Simulation summary

With learned potential, on a structure that it relaxed and DFT didn't, we obtain for the (20-21) facet of hexagonal GaRh6LaGe3 in P-6m2 an E_ads(N) (MLIP relaxation and energy) of -0.47 eV, an E_ads(O) (MLIP relaxation and energy) of -0.37 eV and an E_ads(N) − E_ads(O) (MLIP relaxation and energies) of -0.10 eV. Calculations on the (001) facet of tetragonal Ru2LaGe2 in I4/mmm with learned potential, on a structure that it relaxed and DFT didn't yield an E_ads(N) (MLIP relaxation and energy) of 1.06 eV, an E_ads(O) (MLIP relaxation and energy) of -0.56 eV and an E_ads(N) − E_ads(O) (MLIP relaxation and energies) of 1.62 eV. Calculations on the (201) facet of tetragonal InRh2Y2 in P4/mbm with PET-MAD, on a structure that it relaxed and DFT didn't yield an E_ads(N) (MLIP relaxation and energy) of -0.52 eV. Calculations on the (012) facet of orthorhombic NiHfP in Pnma with PET-MAD, on a structure that it relaxed and DFT didn't yield an E_ads(N) (MLIP relaxation and energy) of -1.98 eV. With learned potential, on a structure that it relaxed and DFT didn't, we obtain for the (0001) facet of hexagonal Ir3Ru5B4 in P-6m2 an E_ads(N) (MLIP relaxation and energy) of -0.12 eV, an E_ads(O) (MLIP relaxation and energy) of 0.67 eV and an E_ads(N) − E_ads(O) (MLIP relaxation and energies) of -0.79 eV. Calculations on the (0001) facet of rhombohedral Ni3La in R-3m with PET-MAD, on a structure that it relaxed and DFT didn't yield an E_ads(N) (MLIP relaxation and energy) of -1.45 eV.